DFT results

Calculations on Mn3HgO7 [P-1] with r2SCAN+U (remark: the magnetic order is undecided) yield a largest atomic moment of 2.64 μB, a magnetisation of 0.79 T and a lead of parallel spins over the best other order of 0.0 meV per magnetic atom.
Calculations on Mg27Te16Se7S4 [F-43m] with HSE06 yield a calculated least direct gap of 1.59 eV.
With r2SCAN, we obtain for HfMgF6 [R-3] a net moment of 0.0 μB/atom.
Calculations on the point defect C_i in Pt4Ru [R-3m] with r2SCAN yield a binding energy of one added C atom of -1.31 eV and a volume that one added C atom takes up of 7.7 Å³.
Calculations on Mo8Al3N16 [R-3m] with r2SCAN yield a density of 6.96 g/cm³, an energy above competing phases of 64 meV/atom, a cohesive energy of 5.59 eV/atom and a states at Fermi level of 0.23 per eV per atom.
Calculations on Cd2V2C [P-3m1] with r2SCAN yield a density of 7.70 g/cm³, an energy above competing phases of 27 meV/atom, a cohesive energy of 4.12 eV/atom and a states at Fermi level of 0.43 per eV per atom.
With r2SCAN+U, we obtain for La2Ti2O7 [P21] a density of 5.75 g/cm³ and an energy above competing phases of -26 meV/atom. Experiment gives it a density of 5.78 g/cm³ (monoclinic layered perovskite, theoretical density from unit cell).
With HSE06, we obtain for TcHg6Ag14Si7O28 [C2] a calculated band gap of 0.0 eV.
With r2SCAN, we obtain for RbHfAsS [P21/c] a bulk modulus of 51 GPa.
Calculations on ordered Mg0.75Cd0.25Se [Pmn21] with HSE06+D3 yield a volume of 26 Å³/atom.
With HSE06, we obtain for IrSi3As3 [Cm] a volume of 18 Å³/atom.
Calculations on the neutral point defect V_Nd in OsNdSi3 [I4mm] with r2SCAN (remark: 4f moments left out) yield a change of the net moment by a vacancy of 0.00 μB.
With HSE06, we obtain for RhKSe2 [R-3m] a calculated least direct gap of 1.95 eV and a density of 5.47 g/cm³.
Calculations on MgZn2Be3Te6 [Pna21] with HSE06 yield a calculated least direct gap of 2.91 eV.
Calculations on Ac9BaGe2S8 [P4/nmm] with r2SCAN yield a density of 7.09 g/cm³, an energy above competing phases of 2 meV/atom, a cohesive energy of 5.34 eV/atom and a states at Fermi level of 0.35 per eV per atom.
With r2SCAN, we obtain for Co4Zr2Sc10N [P-1] (no spin) a density of 4.57 g/cm³, a cohesive energy of 4.78 eV/atom and a states at Fermi level of 0.901 per eV per atom.
Calculations on TiGe2F8 [Pc] with r2SCAN+rVV10 yield a net moment of 0.0 μB/atom.
Calculations on silver bismuth disulfide [R-3m] with r2SCAN+rVV10 yield a density of 7.04 g/cm³, an energy above competing phases of 60 meV/atom, a cohesive energy of 3.24 eV/atom and a states at Fermi level of 0.31 per eV per atom. In experiments on AgBiS2 (phase not stated), the density is 7.02 g/cm³ (300 K, X-ray density).
Calculations on RhNbSi [Pnma] with r2SCAN yield a shear modulus of 125 GPa and a Young's modulus of 319 GPa.
With HSE06, we obtain for Sn2ZrO6 [P-31m] an energy of formation of -2.2 eV/atom.
Calculations on ZrLaO3 [Pnma] with r2SCAN yield a net moment of 0.0 μB/atom.
With r2SCAN+rVV10, we obtain for the (113) surface of orthorhombic Ag2SO4 [Fddd] a surface energy of 0.5 J/m2.
With HSE06, we obtain for ScKSe2 [C2/c] a calculated band gap of 3.1 eV.
With HSE06+D3, we obtain for GaSeBr [R3m] a calculated band gap of 2.7 eV.
Calculations on Mn3NiLi2O8 [P4332] with r2SCAN yield an energy of formation of -2.1 eV/atom.
With r2SCAN, we obtain for the (001) surface plane of Ta4TiAlInLa4O20 [P-1] an ionization energy of 6.7 eV.
With HSE06, we obtain for Sc4LiNa2RbO8 [P63/mmc] a calculated band gap of 5.3 eV.
With r2SCAN, we obtain for Ba2PF [R-3m] an energy of formation of -2.2 eV/atom.
Calculations on Co2TeO6 [P-31m] with r2SCAN+U+rVV10 yield a density of 5.81 g/cm³ and an energy above competing phases of 88 meV/atom.
With HSE06 with spin-orbit coupling where it matters, averaged at 300 K, over all directions, we obtain for BeCdTe2 [Cc] a mean hole mass in HSE06 of 0.49 mₑ.
With HSE06, we obtain for cubic barium fluoride [Fm-3m] a calculated band gap of 8.8 eV. Measurements on it find a band gap of 11.0 eV (cubic fluorite).
Calculations on ZnGe2S3 [Imm2] with r2SCAN yield an energy of formation of -0.4 eV/atom.